| crystal | symmetry | system | theory | result |
|---|---|---|---|---|
| Ru-Rh-Co compound Ru3Rh2Co7 | P3m1 | platinum at the rhodium position (site 2 of 2), 12.5% Pt | AM05 | mean density of states in a window of roughly ±0.4 eV centred on E_F 1.180 states/eV per atom; spin polarization ratio near the Fermi energy -11.87 %; total spin magnetic moment of the cell 42.27 Bohr magnetons; largest atomic spin magnetic moment 1.711 Bohr magnetons |
| Ti2Ge (titanium germanide) | P4/nmm | zirconium at the titanium position (5-fold site), 1 in 16 | GGA-PBEsol | mean density of states in a window of roughly ±0.4 eV centred on E_F 0.874 states/eV per atom |